[TASK] interstitially incorporated C close to where the SiO2 film meets the 4H-SiC(1-100) substrate, 4H-SiC, 2.4 Å in from interface 1, coordinated by 1 C and 2 Si when charged +2 and by 1 C and 3 Si when charged -2 (remark: one site in one model; its depth differs with its charge; the same calculation in HSE06 missed its lab check): thermodynamic transition level ε(+2/+1) relative to the 4H-SiC valence band maximum = 0.64 eV, thermodynamic transition level ε(-1/-2) relative to the 4H-SiC valence band maximum = 2.57 eV